Calculated properties

As2SnTeSe4 (P1) / evGW0@r2SCAN / calculated smallest direct gap: 1.922 eV
CsRbPdSe2 (C2/m), C2/m order with 36% unlike pairs / DFT-LDA (remark: doubtful: it includes the strain energy of another functional's geometry) / energy of formation: -0.9 eV/atom
LuFeSi (#139) / PET-OMat-S (machine-learned potential) / bulk modulus: 102 GPa
Ge6Se5Te (#12), uniaxial strain ε = -0.5% along [010] / BEEF-vdW / volume: 25 Å³/atom
SbP (C2/m), at 2 GPa / TM / density of states within about 0.2 eV of the Fermi level: 0.216 states/eV per atom / mean Fermi velocity: 10.16 10⁵ m/s
Ti3Mo2Al (P4/mmm) / EAM (force field) (remark: doubtful: it relaxed to a cell whose proportions differ from the given one's by over 8%) / lowest optical phonon at the zone centre (negative if imaginary): 107.8 cm⁻¹
C2H7N3O2 (#2), pressure: 2 GPa / rVV10 (remark: doubtful: two programs disagree under rVV10) / hole mass (harmonic mean over directions): 3.042 m_e
CaZn2O3 (#156), pressure: 12 GPa / DFT-LDA / volume: 12 Å³/atom
Zr2FeSi3 (#194) / PBEsol+DMFT / calculated band gap: 0.0 eV
YSc2Ge4 (#71) / r2SCAN+SOC / density of states within about 0.2 eV of the Fermi level: 0.340 states/eV per atom
VSnO2 (#166) / r2SCAN meta-GGA / density of states within about 0.2 eV of the Fermi level: 0.319 states/eV per atom / mean Fermi velocity: 4.659 10⁵ m/s / spin polarisation near the Fermi level: 70.38 % / largest spin moment on one atom: 1.647 μB
NbSnS4 (Pmmn) / rev-vdW-DF2 / volume: 21 Å³/atom
CaPbSn2O6 (Fm-3m) / HSE06 hybrid DFT / calculated smallest direct gap: 3.256 eV
C2H7N3Se2 (P-1) / HSE06+D3(BJ) / calculated smallest direct gap: 1.970 eV
Cu3Ag (Pmmn) / DFT (PBEsol) / density of states within about 0.2 eV of the Fermi level: 0.328 states/eV per atom
TiNiZn4Cd2 (#123) / MACE-MPA-0 (machine-learned potential) (remark: doubtful: it relaxed to a cell whose proportions differ from the given one's by over 8%; without LO-TO splitting) / top optical phonon: 221 cm-1